First-principles data

compound	space group	case	theory	remark	γ_surf [J/m2]
Pt2Mo-type VNi₂	-	(010) face, d_slab = 3.5 Å	r2SCAN	doubtful: it includes the strain energy of another functional's geometry	3.16
Al₂NP	R3̄m, no. 166	(101̄0) face, d_slab = 4.5 Å	MACE-MPA-0 (machine-learned potential)	-	0.82